VAu3 (#194); r²SCAN; V/N 17.1 Å3/atom
ZnTa4In5 (#123); r2SCAN+SOC; V/N 19.5 Å3/atom
ZrGeSiN4 (#74), +1% biaxial strain in the (001) plane; r²SCAN; V/N 10.8 Å3/atom
FeNiAs (#189); GGA-PBEsol; V/N 11.9 Å3/atom
Ca6CTeCl6 (#123); r2SCAN+rVV10; V/N 26.2 Å3/atom
TiBi (P213); mBEEF; V/N 21.2 Å3/atom
Fe2CoNi5 (#47), +2.4% uniaxial strain along [001]; MEAM (force field); V/N 11.3 Å3/atom
ordered RaSrSi0.5Ge0.5 (#115); GGA-PBEsol; V/N 40.4 Å3/atom